First-principles data

BaHgSnTe$_{4}$ (space group Fdd2), (110) facet; r²SCAN+rVV10 (remark: perhaps lowered by a distortion); surface energy γ 0.41 J/m^2
BiMo2O7(O3) (space group P21/m), (20-1) surface; r²SCAN+rVV10; surface energy γ 0.31 J/m^2
GeSe3 (space group Cc); r²SCAN+rVV10; volumetric mass density 4.20 g/cm^3; cohesive energy (E$_{coh}$) 3.22 eV atom⁻¹; vs experiment: GeSe3 (amorphous): density = 4.355 g/cm³ (293 K)
Mn2CuAl3 (space group C2/m), (310) surface; DFT-r2SCAN; surface energy γ 1.41 J/m^2
Sr3BiO5 (space group P1); DFT-r2SCAN; atomic volume 17.1 A^3/atom
cubic Y$_{2}$O$_{3}$ (space group Ia$\bar{3}$); DFT-r2SCAN; K$_{0}$ 149 GPa; vs experiment: bulk modulus = 145 GPa
Sr$_{4}$VO$_{6}$ (space group I4/mmm); DFT-HSE06; maximum on-site magnetic moment 0.75 μ_B; spontaneous magnetization 0.07 T; FM stabilisation energy against the most favourable competing order 10 meV per magnetic atom
Y2Mg2O5 (space group Pnnm); DFT-r2SCAN; atomic volume 13.1 A^3/atom